Simulation summary

W (Im-3m), step along [0-11] (that of faces tilted towards (100)) on the (211) surface, unreconstructed, one layer high by LDA on rescaled PBEsol geometries (remark: the same calculation in r2SCAN+rVV10 missed its lab check; not converged with the slab's thickness or the k-mesh; depends on the convention for the terraces' area, here their perpendicular projection) → step energy ratio β/β_[-111] (per unit length) 2.14
Pt (platinum) (Fm-3m), densely packed, square-faceted A step on the (111) facet, 1 ML high, unreconstructed by RPBE on rescaled PBEsol geometries (remark: the same calculation in r2SCAN+rVV10 missed its lab check) → step energy ratio β/β_B (per unit length, B = close-packed step with a triangular microfacet) 1.63, line energy of an isolated step (extrapolated from terraces 6.4 to 13.6 Å wide) 86.5 meV/Å
NiSi$_{2}$ (nickel disilicide), [11-2]-oriented open step edge on the (111) face, fluorite (C1) lattice, unreconstructed, monolayer-high step by r²SCAN+rVV10 on rescaled PBEsol geometries (remark: this method missed its lab check; not converged with the slab's thickness or the k-mesh) → step energy ratio β/β_B (per unit length, B = close-packed step with a triangular microfacet) 1.69